r2SCAN gives a substitutional Ga impurity at the Si site (Ga_Si) (site 4 of 5) in Sn5Ge2Si5 (Pmm2) (site fraction 1/10) (remark: doubtful: it includes the strain energy of another functional's geometry) a ΔE_sub of -0.21 eV. As measured, V3B2 (P4/mbm) has a formation enthalpy of -303.76 kJ/mol (298 K). r2SCAN predicts that V3B2 (P4/mbm) has an E_form of -0.79 eV atom⁻¹. In experiments on Cr2Al (I4/mmm), the formation enthalpy is -32.7 kJ/mol (C11). r2SCAN gives MoSi2-type Cr2Al an E_form of 0.03 eV atom⁻¹. r2SCAN gives RhTaO4 (I41md) an a of 6.687 Å, a unit-cell edge length c of 6.047 Å, a mass per unit volume of 8.546 g/cm^3, an average nearest-neighbor distance ⟨dNN⟩ of 1.971 Å and a closest atom–atom distance of 1.927 Å. PBE+D3(BJ) predicts that a sheet of FeS (P4/nmm) (3 layers) (remark: doubtful) has an average DOS within approximately ±0.2 eV of the Fermi level of 0.514 states/eV per atom. r2SCAN predicts that the (11-20) facet of GaAl2P3 (P3m1) (t_film = 5.8 Å) has a valence band maximum below the vacuum level of 5.77 eV. rSCAN predicts that face-centered cubic gold has an average DOS within approximately ±0.4 eV of the Fermi level of 0.269 states/eV per atom. PBE predicts that the (100) facet of LuZrAu4 (C2/m) (t_film = 8.9 Å) (remark: doubtful) has a total density of states (TDOS) at EF of 0.810 states/eV per atom. Experiment gives HfC (phase not stated) a mean surface energy of 1.825 J/m² (1773 K, multiphase equilibrium). LDA predicts that the (110) facet of B1 hafnium monocarbide (t_film = 9.7 Å) has a surface energy of 4.09 J m-2. PBE predicts that ordered In0.6Ga0.4P (I-4m2) has an a of 4.076 Å, a unit-cell edge length c of 29.04 Å, a mass per unit volume of 4.397 g/cm^3, an average nearest-neighbor distance ⟨dNN⟩ of 2.476 Å and an average distance d_avg from In to the 4 nearest atoms of 2.558 Å. optB88-vdW gives the (11-20) facet of GeSi5 (P3m1) (H-capped slab of thickness 5.9 Å) a valence band maximum below the vacuum level of 5.08 eV. PBEsol+D3(BJ) gives a (001) film of rubidium fluoride (RbF) (roughly 11 Å in thickness, outermost Rb sites occupied by K) (remark: doubtful) a calculated direct band gap of 5.756 eV. Experimentally, W (Im-3m) has a mean surface energy of 2.8 J/m² (crystal-vapor). AM05 gives the (111) facet of tungsten (W) (Im-3m) (t_film = 15.6 Å) (remark: doubtful: it includes the strain energy of another functional's geometry) a surface energy of 3.86 J m-2. PBE predicts that the (001) facet of nickel monoxide (NiO) (Fm-3m) (t_film = 12.3 Å) (remark: doubtful: it includes the strain energy of another functional's geometry) has a surface energy of 0.15 J m-2. PBEsol gives the (10-10) facet of w-boron nitride (t_film = 11.1 Å) a valence band maximum below the vacuum level of 6.47 eV. RPBE predicts that a substitutional Sn impurity at the Si site (Sn_Si) (next to 4 Si and 4 Ti) in Ti3WSi8 (Pm) (site fraction 1/32) (remark: doubtful: it includes the strain energy of another functional's geometry) has a ΔE_sub of 1.53 eV.